1. ordered Ga0.5Al0.5Sb (space group P-4m2), P_i, an ordered alloy: r2SCAN+rVV10 Q_Bader(P), q = +1 -0.68 e, Q_Bader(P), q = 0 -1.35 e, Q_Bader(P), q = -1 -1.38 e